Computed values

With optB88-vdW//rev-vdW-DF2, we obtain for the reaction CCC* → C2* + C* on Mo(110) (remark: the same calculation in rev-vdW-DF2 missed its lab check) an E_TS − E_IS, with the adsorbed reactant as initial state of 0.89 eV. With r2SCAN, we obtain for Al in fcc Ir at the Σ = 11 symmetric tilt boundary, GB plane (113), rotation axis [1-10] (one impurity atom per 0.86 nm²) (remark: this method missed its lab check) a ΔE_seg for the most stable segregation site, bulk Ir substitutional reference (negative = attractive) of -0.21 eV. With r2SCAN+rVV10 on rev-vdW-DF2 geometries, we obtain for an ordered monolayer of the amine C12H27N (R-NH2 → RNH2*, R = dodecyl) on adsorbate-free monoclinic ZrO2(-111) surface (remark: not checked against measurements; a small difference, which magnifies errors) a differential reaction energy per molecule from 2.25 to 4.51 molecules/nm² (negative = favorable) of -1.6 eV. Calculations on 4H hexagonal Ag (single-crystalline, specularity parameter p = 0, average over crystal orientations) with PBEsol + a Boltzmann size-effect model yield a resistivity at 295 K for a film thickness of 5 nm of 8.61 uOhm cm, a resistivity at 295 K for a film thickness of 10 nm of 5.52 uOhm cm, a resistivity at 295 K for a film thickness of 20 nm of 3.78 uOhm cm and a resistivity at 295 K for a film thickness of 50 nm of 2.60 uOhm cm. Calculations on the vacancy-zirconium pair (Vac_O–Zr_Hf) in monoclinic HfO2 in P21/c (O site with Hf coordination number 4 and average bond distance 2.20 Å, supercell moment 1 μB for charge +1, 0 μB for charge 0, metastable atomic arrangement for charge +1) with r2SCAN (remark: the host also self-traps holes; such barriers missed their lab check, and real ones can be far lower) yield a height of the crossing point above the initial-state minimum in the configuration coordinate diagram, hole capture at q = 0 of 1.19 eV and a nonradiative hole capture barrier in the Marcus approximation, charge state 0 before capture of 1.10 eV. With r2SCAN+rVV10, we obtain for Cu(100) slab, initially bare, with H surface coverage of 1.0 atoms per square nanometre (in-plane supercell area: 1.01 nm2) a mean net atomic charge (Bader) before modification, surface Cu that gains 1 added H neighbors of -0.02 e, a Q_Bader (mean, after modification) of surface Cu bonded to 1 added H of 0.06 e, an initial mean bond distance to back-bonded Cu neighbors, intact bonds, for surface Cu that takes up 1 added H of 2.499 Å and a ⟨d(Cu–Cu)⟩ of the intact back bonds after modification for surface Cu bonded to 1 of the added H atoms of 2.509 Å. With r2SCAN, we obtain for the hydrogen-vacancy pair (H_i–Vac_Ti) in rutile TiO2 in P42/mnm (charge -3, atom: O with 1 H at 0.98 Å and 2 Ti at 1.97 to 2.01 Å, 1.0 Å from the defect) a net Bader charge on O in the ground state of -1.27 e and a Bader charge difference Δq of O (defective minus pristine crystal) of -0.10 e. Calculations on an O vacancy with added H near the interface of SiO2 on the polar faces of 4H-SiC (depth 0.9 Å from interface 1 into amorphous SiO2, 4H-SiC Si face (0001)) with r2SCAN (remark: one site in one model; not checked against measurements) yield a binding energy (positive if bound) relative to interstitial H 4.1 Å into the amorphous SiO2 (Fermi level at the VBM of 4H-SiC) of 1.09 eV. Calculations on potassium at the tungsten position in 2H-WS2 in P63/mmc with HSE06 yield a q_max (stable charge states) of 0.00 e. Calculations on gas-phase I⁺ formation via e⁻ + BeI → Be + I⁺ + 2e⁻ with r2SCAN-D4//ωB97X-D3(BJ) (remark: not checked against measurements) yield a 0 K thermochemical threshold energy of 13.11 eV. Calculations on the reactant complex (RC) of the protolysis CuI(g) + HCOOH(g) → Cu(HCOO)(g) + HI(g) (2S+1 = 1) with r2SCAN-D4//ωB97X-D3(BJ) (remark: not checked against measurements) yield an enthalpy relative to the separated reactants at 298 K of -128.6 kJ/mol. Calculations on dissociative electron attachment to gas-phase Ga(GeH3)Cl2 forming GeH3⁻ and GaCl2 with B2GP-PLYP-D3(BJ)//ωB97X-D3(BJ) (remark: not checked against measurements) yield a 0 K thermochemical threshold energy of 1.37 eV. With r2SCAN, we obtain for the vacancy-nitrogen pair (Vac_O–N_O) in ZnO (most favourable atomic arrangement for each defect charge) (remark: its two charges lie on unlike sites or axes; not checked against measurements) a (1+/1-) transition level above the valence band of 1.08 eV, a shift per unit pressure of the (+1/-1) defect level measured from the valence band edge, E_T − E_V of -64 meV/GPa and a pressure coefficient of the depth of the (+1/-1) charge transition level below the conduction band edge of 75 meV/GPa. With r2SCAN ΔSCF, we obtain for an O atom (bonded to 3 Hf at 2.09 to 2.15 Å; 1.9 Å from the defect's centre; 4.3 Å into the amorphous HfO2 from the electrode's outer plane) at an O vacancy (3.8 Å into the amorphous HfO2 from the electrode's outer plane) in a stack of TaN(001)/amorphous HfO2/TaN(001) with an excess of 4.8 O atoms nm⁻² (remark: atoms' shifts narrowly missed their lab check; one small model of the interface; the stack has a lower, rebuilt form; the oxide's binding energies are probably too high) an O 1s core-electron binding energy (CEBE) from the Fermi level, with one-line calibration to experiment of 531.76 eV. Calculations on the reaction H2* → 2 H* on Al-terminated θ-CuAl2(001) precovered with 8.2 CH3 per nm² (periodic surface cell of 1.46 square nanometres) with RPBE//rev-vdW-DF2 (remark: not checked against measurements) yield a reaction energy relative to isolated adsorbed species, without coadsorbate interactions of -0.02 eV. Calculations on a rearranged form of bare C54-TiSi2(001), after adsorbing 0.6 H per nm² (1.57 nm² cell) with r2SCAN+rVV10 yield a mean Bader charge (added H bonded to 1 Si and 1 Ti) of -0.70 e, a mean H-Ti bond length (added H bonded to 1 Si and 1 Ti) of 2.113 Å and a mean H-Si bond length (added H bonded to 1 Si and 1 Ti) of 1.563 Å. Calculations on an isolated pair of neutral Ag and Sb atoms (lowest electronic state found) with scalar-relativistic r2SCAN yield an E_HOMO at R = 0.8 Å of -6.22 eV, an E_HOMO at R = 0.9 Å of -6.27 eV, an E_HOMO at R = 1 Å of -6.77 eV, an E_HOMO at R = 1.1 Å of -5.71 eV, an E_HOMO at R = 1.2 Å of -5.21 eV and an E_HOMO at R = 1.3 Å of -4.87 eV. Calculations on an isolated pair of neutral W and Os atoms (lowest electronic state found) with scalar-relativistic r2SCAN yield an energy of the next electron configuration found above the lowest at 0.45 Å separation of 0.36 eV, an energy of the next electron configuration found above the lowest at 0.5 Å separation of 0.68 eV, an energy of the next electron configuration found above the lowest at 0.6 Å separation of 0.14 eV, an energy of the next electron configuration found above the lowest at 0.7 Å separation of 0.62 eV, an energy of the next electron configuration found above the lowest at 0.9 Å separation of 0.23 eV and an energy of the next electron configuration found above the lowest at 1 Å separation of 0.36 eV. With ωB97M-V/SMD//B3LYP-D4, we obtain for the aqueous cleavage of the Si-O bond of Si(CH2NH2)(OH)2-OSiH3 (a cluster model of a low-k film or a silane's monolayer) by water (helped by H3PO4) (explicit solvation by 3 further H2O, 1 mol dm⁻³ etchant, by an associative mechanism) (remark: this method missed its lab check; the change with temperature is unreliable) a Δ‡G at 80 °C (greatest increase from the reactants or any preceding local minimum) of 52.0 kJ/mol, a log10 of the Eyring rate constant per bond (s⁻¹) at 80 °C and 1 M etchant of 5.2, a Δ‡G at 160 °C (greatest increase from the reactants or any preceding local minimum) of 54.4 kJ/mol and a log10 of the Eyring rate constant per bond (s⁻¹) at 160 °C and 1 M etchant of 6.4. With r2SCAN, we obtain for Ge migration by the vacancy mechanism in theta-Al2O3 in C2/m (path: the lowest for long-range travel along one line, on Al's site, paired with a vacancy of Al, charge -2) (remark: not checked against measurements) a migration energy barrier of 3.00 eV, a volume of migration, defined as +∂E_m/∂p of -1.8 Å3, a rate of change of the diffusion barrier with equibiaxial tensile strain in the (001) plane of -27 meV/% and a dE_m/dε (uniaxial stress ∥ [100], tensile ε > 0) of 76 meV/%. Calculations on Zn at the Σ5 (210)[001] symmetric tilt grain boundary in fcc Rh (substituting for Rh 1.1 Å from the boundary plane, one solute atom per 0.81 nm²) with r2SCAN (remark: this method missed its lab check) yield a solute binding energy relative to a substitutional site in bulk Rh, negative if bound of -0.24 eV. With r2SCAN+rVV10//rev-vdW-DF2, we obtain for the surface reaction Al(N(CH3)2)F(ads) → AlF(ads) + N(CH3)2(ads) on CoAl(110) with Al/Co termination (remark: this method puts whole depositions too far uphill; the slab's lower magnetic state isn't used) a reaction energy relative to isolated adsorbed species, without coadsorbate interactions of -0.05 eV. Calculations on bis(cyclopentadienyl)ruthenium adsorbed on a full inhibitor layer of butanethiol (bound by BuSH → C4H9S* + ½ H2; 5.7 per nm²), less one molecule per cell, on bare ruthenium(0001) (1.57 nm² periodic slab model) with transition-state theory on optB88-vdW//r2SCAN+rVV10 (remark: not checked against measurements; with estimated vibrations) yield an Arrhenius activation energy of molecular desorption at 250 °C of 0.56 eV, a log10 of the first-order rate constant for molecular desorption in s⁻¹ at 150 °C of 9.6, a log10 of the first-order rate constant for molecular desorption in s⁻¹ at 250 °C of 10.9 and a log10 of the first-order rate constant for molecular desorption in s⁻¹ at 350 °C of 11.8. Calculations on the Ne–Os pair (neutral atoms, isolated) (lowest electronic state found, classical scattering, repulsive part of the potential, Os projectile on a stationary Ne target, lab-frame energy) with scalar-relativistic r2SCAN (remark: not checked against measurements) yield a nuclear stopping power per unit atomic number density at 1043 eV of 603 eV Å², a nuclear stopping power per unit atomic number density at 3128 eV of 1090 eV Å², a nuclear stopping power per unit atomic number density at 10427 eV of 1900 eV Å² and a nuclear stopping power per unit atomic number density at 31280 eV of 2850 eV Å².